Simulation summary

formula; space group; system; functional; result
orthorhombic Ca2BiO2(AsO4); Cmc21; electrons as charge carriers; r²SCAN + SOC; "Seebeck coefficient at 900 K and a carrier concentration of 1e+18 cm⁻³ -687 uV/K; Seebeck coefficient at 900 K and a carrier concentration of 1e+19 cm⁻³ -488 uV/K; Seebeck coefficient at 900 K and a carrier concentration of 1e+20 cm⁻³ -290 uV/K; Seebeck coefficient at 900 K and a carrier concentration of 1e+21 cm⁻³ -93 uV/K"
cubic Ca3Rh2Ge3O12; Ia-3d; -; DFT-r2SCAN; calculated VBM–CBM gap 2.13 eV
AgBiIn4S8; R3m; -; DFT-r2SCAN; "maximum e33 over all directions 0.18 C/m²; maximum d33 over all directions 2.9 pC/N; largest shear piezoelectric strain coefficient 5.4 pC/N; magnitude of the hydrostatic piezoelectric strain constant 0.7 pC/N; longitudinal piezoelectric g constant maximised over direction 21.7 mV m/N; maximum thickness-mode electromechanical coupling coefficient k_t² 0.2 %"
rhombohedral ZnIn4P4S; R3m; -; r²SCAN+rVV10; "pressure derivative of the highest mode frequency 5.7 cm-1/GPa; Grüneisen parameter γi of the highest-wavenumber mode 1.11; smallest Gruneisen parameter of phonon modes at 50 cm-1 and above -1.6; modulus of volume elasticity 70 GPa"